| Crystal | Space group | Case | Theory | Lowest zone-centre optic mode frequency (negative when imaginary) [cm^-1] |
|---|---|---|---|---|
| TiSn₃Se₈ | No. 10 | ε_[100] = +2.4%, uniaxial | r²SCAN+D3(BJ) | -85.18 |
| CdI2-type SiS2 | P-3m1 | - | HSE06+D3(BJ) | 251.4 |
| TaRu₅ | No. 65 | - | r²SCAN | 100.8 |
| Fe₂Ni₃Pt | No. 123 | - | SevenNet-l3i5 (machine-learned potential) | 81.03 |